Calculations on BePbSb2 (I-42d) (+2% (100) biaxial strain) with HSE06 yield a DOS within ~0.2 eV of E_F of 0.037 states/eV per atom, an elastic strain energy of 5.522 meV per atom and an average in-plane normal stress (+ tensile, − compressive) of 1.497 GPa.
With HSE06, we obtain for TaNb2 (Fd-3m) a calculated bandgap energy of 0.0 eV.
With PBEsol, we obtain for Hg2SnGeAs4 (I-4) an elastic stiffness constant C44 of 35.05 GPa, a frequency of the highest optical mode at Γ in the computed cell of 246.1 cm⁻¹, a Poisson's ratio (Voigt–Reuss–Hill average) of 0.305, a polycrystalline P-wave velocity of 3.651 km s⁻¹, a transverse wave speed c_T in a polycrystalline solid of 1.935 km s⁻¹ and a θ_D from elastic constants of 215.7 K.
With PBEsol, we obtain for hexagonal InGaO3 (P63/mmc) (ε_[11-20] = -0.75%, uniaxial) a low-frequency dielectric constant of 13.